Computed values

deprotonation of [Fe(C4H5O6)(H2O)4]²⁺ in water to give [Fe(C4H4O6)(H2O)4]⁺ and H⁺, ligand, in any protonation state: L-tartrate / r2SCAN-D4/SMD//B3LYP-D4 with 12 explicit outer waters (remark: the same calculation in ωB97M-V/SMD missed its lab check; the method's mean absolute error on like measurements is 2.6 log units) / ionisation constant pKa at 25 °C -0.5
aqueous equilibrium [La(H2O)9]³⁺ ⇌ [La(OH)(H2O)7]²⁺ + H2O + H⁺ / ωB97M-V/SMD//B3LYP-D4 with 12 explicit outer waters (remark: this method missed its lab check; the method's mean absolute error on like measurements is 1.6 log units) / ionisation constant pKa at 25 °C 9.9 / standard Gibbs free energy change for the reaction at 25 °C 56.8 kJ mol⁻¹
reaction [Zn(C6H6O7)(H2O)3](aq) ⇌ [Zn(C6H5O7)(H2O)3]⁻(aq) + H⁺(aq), ligand, in any protonation state: citrate / PBE0-D3(BJ)/SMD//B3LYP-D4 with 12 explicit outer waters (remark: the same calculation in ωB97M-V/SMD missed its lab check; the method's mean absolute error on like measurements is 2.2 log units) / ionisation constant pKa at 25 °C 0.9
deprotonation of [Co(OH)(H2O)5]²⁺ in water to give [Co(OH)2(H2O)4]⁺ and H⁺ / ωB97M-V/C-PCM//B3LYP-D4 with no outer waters and a literature proton hydration energy (remark: the same calculation in ωB97M-V/SMD missed its lab check) / ionisation constant pKa at 25 °C -5.5
the aqueous equilibrium [Al(C2H7O7P2)(H2O)4]²⁺ + H2O ⇌ [Al(C2H6O7P2)(H2O)5]⁺ + H⁺, ligand, in any protonation state: 1-hydroxyethane-1,1-diphosphonate / ωB97M-V/SMD//B3LYP-D4 with no outer waters and a literature proton hydration energy (remark: this method missed its lab check; the method's mean absolute error on like measurements is 4.1 log units) / ionisation constant pKa at 25 °C -4.4 / standard Gibbs free energy change for the reaction at 25 °C -25.2 kJ mol⁻¹
dissociation of [In(C6H6O7)(H2O)4]⁺ into [In(C6H5O7)(H2O)3], H2O and H⁺ in water, ligand, in any protonation state: citrate / ωB97M-V/SMD//B3LYP-D4 with no outer waters and a literature proton hydration energy (remark: this method missed its lab check; the method's mean absolute error on like measurements is 4.1 log units) / ionisation constant pKa at 25 °C -3.6 / standard Gibbs free energy change for the reaction at 25 °C -20.4 kJ mol⁻¹
dissociation of [Ru(C6H6O7)(H2O)4]⁺ into [Ru(C6H5O7)(H2O)3], H2O and H⁺ in water, ligand, in any protonation state: citrate / ωB97M-V/C-PCM//B3LYP-D4 with no outer waters and a literature proton hydration energy (remark: the same calculation in ωB97M-V/SMD missed its lab check) / ionisation constant pKa at 25 °C -5.8
the aqueous equilibrium [WO2(O2)(OH)]⁻ ⇌ [WO3(O2)]²⁻ + H⁺, ligand, in any protonation state: peroxide / PBE0-D3(BJ)/SMD//B3LYP-D4 with 12 explicit outer waters (remark: the same calculation in ωB97M-V/SMD missed its lab check; the method's mean absolute error on like measurements is 2.2 log units) / ionisation constant pKa at 25 °C 5.4
reaction [WO2Cl(OH)(H2O)2](aq) ⇌ [WO2Cl(OH)2(H2O)]⁻(aq) + H⁺(aq) / ωB97M-V/SMD//B3LYP-D4 with 12 explicit outer waters plus a DLPNO-CCSD(T) correction found without them (remark: the same calculation in ωB97M-V/SMD missed its lab check; the method's mean absolute error on like measurements is 1.9 log units) / ionisation constant pKa at 25 °C 3.2
deprotonation of [Mg(NH3)(H2O)5]²⁺ in water to give [Mg(NH3)(OH)(H2O)4]⁺ and H⁺ / PBE0-D3(BJ)/SMD//B3LYP-D4 with no outer waters and a literature proton hydration energy (remark: the same calculation in ωB97M-V/SMD missed its lab check; the method's mean absolute error on like measurements is 4.1 log units) / ionisation constant pKa at 25 °C 13.4
aqueous-phase conversion of [TaF2(OH)4]⁻ to [TaOF2(OH)3]²⁻ with release of H⁺ / ωB97M-V/C-PCM//B3LYP-D4 with no outer waters and a literature proton hydration energy (remark: the same calculation in ωB97M-V/SMD missed its lab check) / ionisation constant pKa at 25 °C 12.9
aqueous deprotonation reaction [WO(OH)2(H2O)3]⁺ → [WO(OH)3(H2O)2] + H⁺ / ωB97M-V/SMD//B3LYP-D4 with 12 explicit outer waters (remark: this method missed its lab check; the method's mean absolute error on like measurements is 1.6 log units) / ionisation constant pKa at 25 °C 2.3 / standard Gibbs free energy change for the reaction at 25 °C 13.0 kJ mol⁻¹
deprotonation of [Pt(NH3)2(H2O)2]²⁺ in water to give [Pt(NH3)2(OH)(H2O)]⁺ and H⁺ / LC-ωPBE-D3(BJ)/SMD//B3LYP-D4 with no outer waters and a literature proton hydration energy (remark: the same calculation in ωB97M-V/SMD missed its lab check; the method's mean absolute error on like measurements is 4.1 log units) / ionisation constant pKa at 25 °C 4.2
deprotonation of [Ga(C2H7O7P2)(H2O)4]²⁺ in water to give [Ga(C2H6O7P2)(H2O)4]⁺ and H⁺, ligand, in any protonation state: 1-hydroxyethane-1,1-diphosphonate / PBE0-D3(BJ)/SMD//B3LYP-D4 with no outer waters and a literature proton hydration energy (remark: the same calculation in ωB97M-V/SMD missed its lab check; the method's mean absolute error on like measurements is 4.1 log units) / ionisation constant pKa at 25 °C -5.4
the aqueous equilibrium [SiO(OH)3]⁻ ⇌ [SiO2(OH)2]²⁻ + H⁺ / PBE0-D3(BJ)/SMD//B3LYP-D4 with 12 explicit outer waters (remark: the same calculation in ωB97M-V/SMD missed its lab check; the method's mean absolute error on like measurements is 2.2 log units) / ionisation constant pKa at 25 °C 11.3
the aqueous equilibrium [Ni(C6H4O2)(H2O)4] ⇌ [Ni(C6H4O2)(OH)(H2O)3]⁻ + H⁺, ligand, in any protonation state: catecholate / r2SCAN-D4/SMD//B3LYP-D4 with no outer waters and a literature proton hydration energy (remark: the same calculation in ωB97M-V/SMD missed its lab check; the method's mean absolute error on like measurements is 4.0 log units; a structure keeps a stray imaginary mode) / ionisation constant pKa at 25 °C 14.7
the aqueous equilibrium [Zn(C6H5O2)(H2O)4]⁺ ⇌ [Zn(C6H4O2)(H2O)4] + H⁺, ligand, in any protonation state: catecholate / LC-ωPBE-D3(BJ)/SMD//B3LYP-D4 with no outer waters and a literature proton hydration energy (remark: the same calculation in ωB97M-V/SMD missed its lab check; the method's mean absolute error on like measurements is 4.1 log units) / ionisation constant pKa at 25 °C 9.1
reaction [Zn(NH3)3(H2O)3]²⁺ ⇌ [Zn(NH3)3(OH)]⁺ + 2 H2O + H⁺ in aqueous solution / ωB97M-V/SMD//B3LYP-D4 with 12 explicit outer waters plus a DLPNO-CCSD(T) correction found without them (remark: the same calculation in ωB97M-V/SMD missed its lab check; the method's mean absolute error on like measurements is 1.9 log units) / ionisation constant pKa at 25 °C 5.3
the aqueous equilibrium [Cr(H2O)6]²⁺ ⇌ [Cr(OH)(H2O)4]⁺ + H2O + H⁺ / ωB97M-V/C-PCM//B3LYP-D4 with no outer waters and a literature proton hydration energy (remark: the same calculation in ωB97M-V/SMD missed its lab check) / ionisation constant pKa at 25 °C 5.0
aqueous-phase conversion of [WO(O2)2(OH)(H2O)]⁻ to [WO(O2)2(OH)2]²⁻ with release of H⁺, ligand, in any protonation state: peroxide / r2SCAN-D4/SMD//B3LYP-D4 with 12 explicit outer waters (remark: the same calculation in ωB97M-V/SMD missed its lab check; the method's mean absolute error on like measurements is 2.6 log units) / ionisation constant pKa at 25 °C 8.5
the aqueous equilibrium [Ce(HSO4)(H2O)7]²⁺ ⇌ [Ce(SO4)(H2O)7]⁺ + H⁺, ligand, in any protonation state: sulfate / ωB97M-V/SMD//B3LYP-D4 with no outer waters and a literature proton hydration energy (remark: this method missed its lab check; the method's mean absolute error on like measurements is 4.1 log units) / ionisation constant pKa at 25 °C -4.4 / standard Gibbs free energy change for the reaction at 25 °C -25.1 kJ mol⁻¹
the aqueous equilibrium [MoOF5]⁻ + H2O ⇌ [MoOF5(OH)]²⁻ + H⁺ / ωB97M-V/C-PCM//B3LYP-D4 with no outer waters and a literature proton hydration energy (remark: the same calculation in ωB97M-V/SMD missed its lab check) / ionisation constant pKa at 25 °C 13.1
the aqueous equilibrium C6H5O7³⁻ ⇌ C6H4O7⁴⁻ + H⁺, ligand, in any protonation state: citrate / ωB97M-V/C-PCM//B3LYP-D4 with no outer waters and a literature proton hydration energy (remark: the same calculation in ωB97M-V/SMD missed its lab check) / ionisation constant pKa at 25 °C 37.6
aqueous-phase reaction ZnF2(H2O)4 → ZnF2(OH)(H2O)⁻ + 2 H2O + H⁺ / r2SCAN-D4/SMD//B3LYP-D4 with no outer waters and a literature proton hydration energy (remark: the same calculation in ωB97M-V/SMD missed its lab check; the method's mean absolute error on like measurements is 4.0 log units) / ionisation constant pKa at 25 °C 8.7